{"formula": "Mg₂Zn₂SSe₃", "sg": "P3m1", "case": "+2% strain applied along the [11-20] axis", "xc": "B1WC", "calculated smallest direct gap [eV]": 2.493}
{"formula": "RbSnH", "sg": "P2₁/m", "xc": "r2SCAN", "calculated smallest direct gap [eV]": 0.767}
{"formula": "Cd₃Zn₂S₄Te", "sg": "R3m", "xc": "HSE06", "calculated smallest direct gap [eV]": 1.210}
{"formula": "Au2N2C2SO", "sg": "Pm", "case": "+3% biaxial strain in the (001) plane, other dimensions held", "xc": "HSE06+D3", "calculated smallest direct gap [eV]": 3.382}